{"formula": "Rh(CO)₄ + H₂ abstraction channel of the gas-phase H + RhH(CO)₄ reaction", "xc": "transition-state theory with Eckart tunneling on ωB97M-V//ωB97X-D3(BJ)", "remark": "not checked against measurements", "log10 of the fraction of collisions leading to reaction at 100 °C (high-pressure limit)": -2.4, "log10 of the fraction of collisions leading to reaction at 200 °C (high-pressure limit)": -2.3, "log10 of the fraction of collisions leading to reaction at 300 °C (high-pressure limit)": -2.2, "log10 of the fraction of collisions leading to reaction at 400 °C (high-pressure limit)": -2.1}